DFT results

compound, system, functional, shortest bond length between an Xe atom of the adsorbate and an Rh atom of the surface [Å], shortest bond length between an F atom of the adsorbate and an Rh atom of the surface [Å]
XeF2 adsorbed on the clean Rh(111) surface, "coverage 1.01 per nm², reacted: split into Xe (on Rh) and 2 × F (on Rh), 2 Xe-F bonds opened", r2SCAN+rVV10, 2.94, 2.21